Calculated properties

compound	symmetry	case	functional	remark	result	measured
Cs3NbAl2C3	P-62m, no. 189	-	optB88-vdW	doubtful: the gap is so narrow that the bands may be crossed or inverted	theoretical lowest direct bandgap 0.289 eV	-
CuInAl	Fmmm, no. 69	(110) surface plane, 4.4 Å film	GGA-PBEsol	-	DOS within ~0.2 eV of E_F 0.468 states/eV per atom	-
ordered In0.75Ga0.25Se	-	sheet	AM05	doubtful	electron affinity χ 4.43 eV	-
Cd2AsCl	P3m1, no. 156	(11-20) surface plane, 8.9 Å film	HSE06	-	VBM depth below vacuum 5.53 eV	-
Ac4O4BrCl3	I4mm, no. 107	-	r²SCAN	-	average electronic part of the relative permittivity 3.841; static refractive index n(0) averaged over directions 1.960; extraordinary minus ordinary refractive index -0.036	-
ordered Ge0.25Si0.75O2	Cmmm, no. 65	P_O (site 1 of 3), 1 in 16	GGA-PBEsol	doubtful	lattice parameter b 6.393 Å	-
ilmenite-type MgSnO3	-	In_Mg, 1 in 8	GGA-PBEsol	-	unit cell dimension a 5.329 Å; c lattice constant 14.18 Å; average nearest-neighbor distance at the 6-coordinate dopant site 2.193 Å; ΔV_atom/V_atom 2.474 %	-
Pd3IrPt2Ge3	Pm, no. 6	-	GGA-PBEsol	-	DOS within ~0.4 eV of E_F 0.346 states/eV per atom; excess enthalpy over a mechanical mixture of Pm PdPtGe and Pm PdIrGe 11.49 meV atom⁻¹	-
Cd4S2TeSe	I-42m	-	Stillinger-Weber (force field)	-	incompressibility 54 GPa	-
PbGeO3	R-3c, no. 167	neutral V_O, 40-atom cell, from the pure elements	GGA-PBE	doubtful: it includes the strain energy of another functional's geometry	E_form 2.84 eV	-
TiNb2Mo4	Cm, no. 8	neutral V_Ti, 28-atom cell, from the pure elements	WC	doubtful: it includes the strain energy of another functional's geometry	E_form 3.09 eV	-
L12 Ni3Fe	Pm-3m, no. 221	(111) surface plane, 8.1 Å film	PW91	-	DOS within ~0.2 eV of E_F 0.865 states/eV per atom; spin polarization near E_F -65.34 %; maximum local spin moment 2.863 μB	-
MnP-type PdSi	-	-	WC	doubtful: it includes the strain energy of another functional's geometry	formation energy -0.59 eV/atom	formation enthalpy = -54 kJ/mol
VN	P63/mmc, no. 194	(10-10) surface plane, 9.5 Å film	r²SCAN	-	DOS within ~0.2 eV of E_F 0.609 states/eV per atom	-
Cu15Al4	P4/mmm, no. 123	Zn_Al (site 2 of 2), 12.5% Zn	r²SCAN+D3(BJ)	-	DOS within ~0.4 eV of E_F 0.297 states/eV per atom	-
TaTe4	P4/mcc, no. 124	-	GGA-PBE	-	elastic constant C44 12.51 GPa; ν (Hill average) 0.247; isotropic aggregate V_P 2.804 km/s; shear sound speed (polycrystalline) 1.625 km/s; θ_D^el 171.9 K	-